Calculated properties

Ba2ReO5(OH) (space group Cm)
functional: r2SCAN shifted to the HSE06 gap
refractive index n (λ → ∞): 2.04
electronic dielectric constant: 4.18
optical constant n at 589 nm: 2.11
optical anisotropy Δn in the long-wavelength limit: 0.169
optical birefringence at 589 nm: 0.200
constringence: 22